| Crystal | Symmetry | System | Method | Remark | Surface energy [J/m²] |
|---|---|---|---|---|---|
| rhombohedral Hf₃GeC₂(0001) surface | R3̄m | - | r2SCAN | - | 2.37 |
| HgZn3S4 | Pmn21 | (120) surface | r2SCAN | - | 0.39 |
| orthorhombic iron(III) fluoride(100) surface | Pmma | - | r2SCAN | - | 0.56 |
| cubic Co₂TiIn intermetallic | Fm3̄m | (110) surface plane | r2SCAN | - | 1.96 |
| orthorhombic Nb₆Mn₆ZnGaSi₄(131) surface | Pmm2 | - | r2SCAN | - | 2.04 |
| orthorhombic MoMn₂B₄ (molybdenum manganese boride) | Immm | (101) surface plane | r2SCAN | - | 2.15 |
| tetragonal BaLaV₂O₆ (barium lanthanum vanadium oxide) | P4/mmm | (101) surface plane | r2SCAN | - | 1.20 |
| tetragonal Th₂N₂Te(001) surface | I4/mmm | - | r2SCAN+rVV10 | - | 0.92 |
| tetragonal Zn₃Fe₂SiS₈(100) surface | P4̄ | - | r2SCAN | may be polar | 0.79 |
| orthorhombic YCo₄Si (yttrium cobalt silicide) | Cmmm | (201) surface plane | r2SCAN | - | 1.93 |
| trigonal LaNdMn₂As₂Te₂(0001) surface | P3m1 | - | r2SCAN+rVV10 | - | 0.15 |
| rhombohedral Na₂Ti₃Cl₈ (sodium titanium chloride) | R3̄m | (0001) surface plane | r2SCAN | - | 0.31 |
| tetragonal tungsten dioxydiiodide(100) surface | I4/m | - | r2SCAN+D4 | - | 0.08 |
| β-magnesium molybdate(010) surface | - | - | r2SCAN | - | 0.45 |
| orthorhombic Fe₃CoAl₄ intermetallic | Cmmm | (210) surface plane | r2SCAN | - | 2.12 |
| chalcopyrite magnesium silicon nitride(102) surface | - | - | r2SCAN | - | 2.38 |
| cubic Ba₂PbWO₆ (barium lead tungsten oxide) | Fm3̄m | (110) surface plane | r2SCAN | perhaps lowered by a distortion | 0.45 |
| monoclinic MoMnC (molybdenum manganese carbide) | P2₁/c | (011) surface plane | PBEsol | - | 2.95 |
| Cu2WS7 | Cm | (111) surface | r2SCAN+D4 | may be polar | 0.51 |
| monoclinic Pd₄P (palladium phosphide) | Pm | (111) surface plane | r2SCAN | - | 1.37 |
| Ag2HgGeTe4 | I-42m | (101) surface | r2SCAN+rVV10 | perhaps lowered by a distortion | 0.36 |
| monoclinic MnGa intermetallic | P2₁ | (001) surface plane | r2SCAN | - | 1.04 |
| cubic Fe₉Rh₄Pd₃ intermetallic | Pm3̄m | (100) surface plane | r2SCAN | - | 2.04 |
| NaMoSi2O6 | P-1 | (01-1) surface | r2SCAN | perhaps lowered by a distortion | 1.23 |